Formula & Case & Functional & Remark & Result \\
\hline
C_Si substitutional defect near the SiO$_{2}$-on-4H-SiC polar-face interfaces (model 3) & within the 4H-SiC layer, 1.6 Å from its C-polar (000$\bar{1}$) face adjoining SiO$_{2}$ at interface 2, site bonded to 4 C & HSE06 & one site in one model; one charge is only metastable; includes a wider rearrangement of the stack; this method missed its lab check & ε(0/-2) − E$_{VBM}$, 4H-SiC 3.36 eV; 0/-2 ionization level below the CBM of 4H-SiC -0.23 eV; defect level (0/-2) above E$_{V}$ of a-SiO$_{2}$ 6.02 eV; E$_{c}$ − E(0/-2), amorphous SiO$_{2}$ 1.45 eV \\
C substituting for Si close to the interface between Al$_{2}$O$_{3}$ and 4H-SiC(0001) & depth 3.4 Å in 4H-SiC from interface 1, Si-face (0001) 4H-SiC/Al$_{2}$O$_{3}$, 4-fold C-coordinated site & r2SCAN & one site in one model; one charge is only metastable; the same calculation in HSE06 missed its lab check & ε(+1/0) − E$_{VBM}$, 4H-SiC -0.50 eV; ε(0/-1) − E$_{VBM}$, 4H-SiC 3.03 eV; ε(0/-2) − E$_{VBM}$, 4H-SiC 2.91 eV; ε(-1/-2) − E$_{VBM}$, 4H-SiC 2.78 eV \\